RuCsBr6 [F-43m]; r2SCAN+rVV10; Bader volume averaged over Cs sites: 34.6 Å³; Bader volume averaged over Ru sites: 13.6 Å³; Bader volume averaged over Br sites: 35.9 Å³